DFT results

At the HSE level, monoclinic Ta4NbW (space group C2/m) (ε_biax = +1.6% in the (010) plane) shows a density of states N(E) averaged over approximately EF ± 0.2 eV of 0.925 states/eV per atom, a strain energy per atom of 9.485 meV atom⁻¹ and an average in-plane stress (tensile positive) of 4.924 GPa. At the HSE level, V3Al (space group P4/mmm) (-0.8% biaxial strain in the (100) plane) shows a density of states N(E) averaged over approximately EF ± 0.2 eV of 0.557 states/eV per atom, an average vF of 3.266 10⁵ m/s, a strain energy per atom of 1.789 meV atom⁻¹ and an average in-plane stress (tensile positive) of -2.597 GPa. According to HSE, tetragonal Co4Si (space group I4/m) (ε = -1.5% along [001], all other strain components zero) has a density of states N(E) averaged over approximately EF ± 0.2 eV of 0.233 states/eV per atom, a spin polarisation of the electronic states near the Fermi level of 15.43 %, a largest single-site spin moment (m_max) of 1.808 Bohr magnetons, a strain energy per atom of 1.721 meV atom⁻¹ and an axial stress under uniaxial loading (tensile positive) of -3.210 GPa. At the HSE level, tetragonal BaCoPtP2 (space group I-4m2) shows a density of states N(E) averaged over approximately EF ± 0.2 eV of 0.374 states/eV per atom, a spin polarisation of the electronic states near the Fermi level of 2.14 %, a Hill-averaged shear modulus GH of 43.80 GPa, an isotropic Young's modulus in the Voigt–Reuss–Hill (VRH) scheme of 109.1 GPa, an elastic modulus C11 of 159.7 GPa and an elastic modulus C12 of 11.69 GPa.